DFT results

Task: estimate the LAK on r²SCAN geometries result for an O atom (bonded to 3 In and 1 Ga; 3.85 Å from the defect) at interstitial H (charge -1; as a hydroxyl; nearest metals Zn at 2.5 Å, Zn at 2.5 Å, In at 2.6 Å, In at 2.9 Å and In at 3.0 Å) in non-crystalline In–Ga–Zn oxide with [In]:[Ga]:[Zn] = 4:2:3 (remark: such values missed their lab check; a learned potential made the glass; it may ionize in a larger cell; metals trap two of the electrons, and in HSE06 such forms are almost never as stable as charge +1).
Answer: ¹⁷O quadrupolar coupling constant C_Q 2.52 MHz

Task: estimate the r²SCAN+rVV10 result for one rhenium atom on free-standing monolayer 1H-MoS2 with a vacancy of one molybdenum and all its six sulfur neighbours (where the adatom comes to rest).
Answer: QTAIM charge of Re -0.01 e, Hirshfeld magnetic moment of Re 0.56 Bohr magnetons, total magnetic moment 1 Bohr magnetons, shortest Re–S distance d_min 2.25 Å and shortest Re–Mo distance d_min 2.60 Å